Simulation summary

crystal, space group, case, functional, result, experimental value
NbO2, P21/c, -, DFT (PBE), G-modulus 97.9 GPa; tensile modulus 257 GPa, "NbO2 (tetragonal, I41/a): shear modulus = 97.19 GPa (296 K, Hill average from single-crystal constants, ultrasonic pulse)"
Ru2MoSb, "I4/mmm, No. 139", spin polarization neglected, r2SCAN meta-GGA, formation energy per atom 0.13 eV atom⁻¹, -
Ca2NI, R-3m, -, DFT (PBE), magnetic moment 0.00 Bohr magnetons per atom, -
Ra2MgMoO6, "Fm-3m, No. 225", -, r2SCAN meta-GGA, Vox vs. Mg 2.87 V; cathodic limit vs. Mg 1.00 V; specific capacity for magnesium removal in the first oxidation step 40 mAh/g; theoretical Mg capacity of the first reduction plateau 241 mAh/g; ESW width vs Mg 1.87 V, -
CsTaSe3, "P6_3/mmc, No. 194", -, HSEsol, formation energy per atom -1.10 eV atom⁻¹, -
AcTe2S, Cmcm, -, rev-vdW-DF2, D_calc 7.09 g/cm^3; formation energy with respect to competing phases -36 meV atom⁻¹; density of states at the Fermi energy 0.17 per eV per atom, -
V2Rh6B, "Fm-3m, No. 225", -, r2SCAN meta-GGA, maximum local magnetic moment 1.47 μB; magnetisation μ0M 0.00 T; abs(P(EF)) 0.0 %; magnetic energy difference ΔE = E_other − EFM (lowest-energy other order) -6 meV per magnetic atom, -
Pd2ZnAl2, P-3m1, -, r2SCAN meta-GGA, atomic volume 15.9 A^3/atom, -